Computed values

Crystal; Space group; Method; Result; expt.
Li7W5O16; P1; r2SCAN+U+rVV10; "density 7.05 g/cm³; energy above competing phases 53 meV/atom"; -
Zr2AlSi2; P4/mbm, tetragonal; r2SCAN; "density 5.13 g/cm³; energy above competing phases 107 meV/atom; cohesive energy 5.55 eV/atom; states at Fermi level 0.74 per eV per atom"; -
tantalum pentoxide; C2, monoclinic; r2SCAN+rVV10; "density 9.61 g/cm³; energy above competing phases 401 meV/atom; cohesive energy 7.15 eV/atom"; "Ta2O5 (phase not stated): cohesive energy = 7.16 eV per atom (atomization enthalpy at 298 K, from measured heats, thermochemical cycle); Ta2O5 (rhombic): density = 8.2 g/cm³"
Y5Si3; P63/mcm; r2SCAN; "density 4.43 g/cm³; energy above competing phases -56 meV/atom; cohesive energy 5.12 eV/atom; states at Fermi level 0.51 per eV per atom"; density = 4.5 g/cm³ (D8_8)
Ti2SnO6; Pbcn, orthorhombic; r2SCAN; "density 5.33 g/cm³; energy above competing phases 19 meV/atom; cohesive energy 6.12 eV/atom"; -
LiCu; Fd-3m, cubic; r2SCAN; "density 4.68 g/cm³; energy above competing phases 42 meV/atom; cohesive energy 2.73 eV/atom; states at Fermi level 0.35 per eV per atom"; -
Sr2CaRh; Pnma; r2SCAN+rVV10; "density 3.90 g/cm³; energy above competing phases 24 meV/atom; cohesive energy 3.17 eV/atom; states at Fermi level 0.54 per eV per atom"; -
thallium pentasulfide; P212121, orthorhombic; r2SCAN+rVV10; "density 5.25 g/cm³; energy above competing phases -12 meV/atom; cohesive energy 3.07 eV/atom"; density = 5.19 g/cm³ (orthorhombic)
As2OS2; P4/nmm, tetragonal; vdW-DF-cx; "density 4.62 g/cm³; energy above competing phases 152 meV/atom"; -
GdCo3ZnB; P6/mmm, hexagonal; r2SCAN; "density 8.83 g/cm³; energy above competing phases 32 meV/atom; cohesive energy 4.58 eV/atom; states at Fermi level 0.59 per eV per atom"; -
Cs3BP2; C2/c, monoclinic; r2SCAN; "density 3.50 g/cm³; energy above competing phases -146 meV/atom; cohesive energy 3.08 eV/atom"; Cs3BP2 (monoclinic): density = 3.548 g/cm³ (single crystal, X-ray density)
Bi2SnTe4; R-3m; r2SCAN+rVV10; "density 7.29 g/cm³; energy above competing phases 0 meV/atom; cohesive energy 2.93 eV/atom"; density = 7.49 g/cm³ (trigonal, calculated from lattice parameters)